DFT results

[rMS-RPBEl] Sr2Cu2HgO2Se2 in I4/mmm: volume per atom = 19.4 Å3/atom
[MACE-MPA-0 (machine-learned potential)] orthorhombic NiGa in Cmcm, on the lattice of NbGa: lowest zone-center optical phonon frequency (negative if imaginary) = 56.35 1/cm
[RPA@r2SCAN] hexagonal KLaO₂ in P6₃/mmc: ΔE_f = -2.82 eV per atom
[r2SCAN+D3(BJ)] monoclinic AuNCO in P2₁/m (remark: without LO-TO splitting): maximum zone-center phonon frequency (no LO-TO splitting) = 2312 1/cm
[PBEsol] cubic Fe₃Se₄ in Fd-3m (remark: not the ground state; without LO-TO splitting): maximum zone-center phonon frequency (no LO-TO splitting) = 300 1/cm
[PBEsol] tetragonal SrCuSi₃ in I4mm (remark: without LO-TO splitting): maximum zone-center phonon frequency (no LO-TO splitting) = 374 1/cm
[SCAN+rVV10] cubic MgHfAu₂ in Fm-3m, on the lattice of MgHfPd2: calculated E_g = 0.00 eV
[PBEsol] monoclinic InGa₃AlAs₂Sb₃ in Cm, at 3 GPa (remark: without LO-TO splitting): maximum zone-center phonon frequency (no LO-TO splitting) = 340 1/cm